DFT results

Calculations on Fe3PdPt3Ni5 (Pmmm) with TPSS yield a near-Fermi-level density of states (DOS, window half-width ≈ 0.4 eV) of 0.874 states/eV per atom, a spin polarisation in the vicinity of the Fermi level of -50.86 % and a maximum local spin moment of 3.081 μB.
With PBE+D3(BJ), we obtain for the point defect Se_Te in ordered SnS1.5Te0.5 (P3m1) (substitution level 1/4) a near-Fermi-level density of states (DOS, window half-width ≈ 0.4 eV) of 0.209 states/eV per atom.
With PBEsol, we obtain for the neutral point defect Ge_i in C1 Ge4 Si7 (Cm) (simulation box of 36 atoms) a near-Fermi-level density of states (DOS, window half-width ≈ 0.4 eV) of 0.103 states/eV per atom.
Calculations on the point defect Hg_Au in Ag3 Au1 In1 (R3m) (14.3% Hg doping, +1.5% biaxial strain in the (0001) plane) with PBEsol yield a near-Fermi-level density of states (DOS, window half-width ≈ 0.4 eV) of 0.308 states/eV per atom.
With AM05, we obtain for Co3 Si5 Zn1 (P3m1) a near-Fermi-level density of states (DOS, window half-width ≈ 0.4 eV) of 0.489 states/eV per atom.
With vdW-DF-cx, we obtain for a neutral Li-on-Fe antisite in Li3FeN2 (C2/c) (24-atom cell) a near-Fermi-level density of states (DOS, window half-width ≈ 0.4 eV) of 0.339 states/eV per atom, a spin polarisation in the vicinity of the Fermi level of 12.94 %, a total spin magnetic moment of the cell of 5.708 μB and a maximum local spin moment of 1.678 μB.
With PBEsol, we obtain for Si2 Ti1 (C2/c) a near-Fermi-level density of states (DOS, window half-width ≈ 0.4 eV) of 0.283 states/eV per atom.
Calculations on B2 AlRh (Pm-3m) with PBE (remark: doubtful) yield a near-Fermi-level density of states (DOS, window half-width ≈ 0.4 eV) of 0.302 states/eV per atom.
With PBEsol, we obtain for the point defect Mo_Ta in Al2 Ta1 Ti1 (Cmmm) (substitution level 1/9) a near-Fermi-level density of states (DOS, window half-width ≈ 0.4 eV) of 0.624 states/eV per atom.
With LDA, we obtain for the point defect As_S in spinel CuTi2S4 (Fd-3m) (12.5% As doping) (remark: doubtful) a near-Fermi-level density of states (DOS, window half-width ≈ 0.4 eV) of 0.394 states/eV per atom.
With PBE+D3(BJ), we obtain for B1 InN (remark: doubtful) a near-Fermi-level density of states (DOS, window half-width ≈ 0.4 eV) of 0.044 states/eV per atom.
With PBEsol, we obtain for V substituting for Hf (next to 2 C and 1 N) in Hf2Ti2CN (Pm) (12.5% V) a near-Fermi-level density of states (DOS, window half-width ≈ 0.4 eV) of 0.552 states/eV per atom.
With r2SCAN+SOC, we obtain for Mo3WGe4Si4 (I4mm) a near-Fermi-level density of states (DOS, window half-width ≈ 0.4 eV) of 0.137 states/eV per atom.
Calculations on Mo1 S8 Ti2 W1 (P3m1) with GFN1-xTB (tight binding) (remark: doubtful: it relaxed to a cell whose proportions differ from the given one's by over 8%) yield a near-Fermi-level density of states (DOS, window half-width ≈ 0.4 eV) of 0.407 states/eV per atom.
With SCAN, we obtain for the point defect O_N (site 2 of 5) in C1 N5 Ta2 W4 (Cm) (10% O doping) a near-Fermi-level density of states (DOS, window half-width ≈ 0.4 eV) of 0.374 states/eV per atom.
Calculations on Cu2GaBi (P-6m2) with PBEsol (remark: doubtful) yield a near-Fermi-level density of states (DOS, window half-width ≈ 0.4 eV) of 0.306 states/eV per atom.
With WC, we obtain for the point defect Cd_Pb in Ga4 Pb1 Si1 (R3m) (substitution level 1/4) a near-Fermi-level density of states (DOS, window half-width ≈ 0.4 eV) of 0.402 states/eV per atom.
Calculations on the point defect Au_Pt in Ni1 Pd2 Pt1 Si2 (P-4m2) (substitution level 1/4) with PBEsol yield a near-Fermi-level density of states (DOS, window half-width ≈ 0.4 eV) of 0.452 states/eV per atom.
With PBE, we obtain for the point defect Ge_Si in B27 TiSi (6.25% Ge doping) a near-Fermi-level density of states (DOS, window half-width ≈ 0.4 eV) of 0.426 states/eV per atom.
Calculations on the point defect Ge_Al (next to 6 Al and 6 Ti) in Al3 Ru1 Ti2 (I-4m2) (8.33% Ge doping) with WC yield a near-Fermi-level density of states (DOS, window half-width ≈ 0.4 eV) of 0.539 states/eV per atom.
With PBEsol, we obtain for a two-dimensional (2D) nanosheet of Bi3 Ge1 Sb3 Se12 Sn2 a near-Fermi-level density of states (DOS, window half-width ≈ 0.4 eV) of 0.163 states/eV per atom.
With PBE+D3(BJ), we obtain for a neutral P-on-Se antisite in Mg4P2Se (P4/mmm) (28-atom cell) a near-Fermi-level density of states (DOS, window half-width ≈ 0.4 eV) of 0.458 states/eV per atom.
Calculations on Al4 Co1 Cu2 Ir1 (Cmm2) with vdW-DF-C09 yield a near-Fermi-level density of states (DOS, window half-width ≈ 0.4 eV) of 0.108 states/eV per atom.
Calculations on Co3 Ge2 S1 Se1 (R3m) with r2SCAN yield a near-Fermi-level density of states (DOS, window half-width ≈ 0.4 eV) of 0.539 states/eV per atom.